GLLB-SC run on InS (indium monosulfide) (P63/mmc, No. 194) finished: reciprocal of the direction-averaged inverse hole effective mass = 0.464 m₀
DFT (r2SCAN) run on HfO6Sr2Ti (I4/m, No. 87), +1.5% shear strain between [001] and [110] (remark: doubtful) finished: reciprocal of the direction-averaged inverse hole effective mass = 1.772 m₀
DFT-PBEsol run on Al3IrMo3Pt (R3, No. 146) finished: average volume per atom = 14.8 Å³/atom
MACE-MPA-0 (machine-learned potential) run on Cu2TiS2Te (Imm2) finished: average volume per atom = 21.7 Å³/atom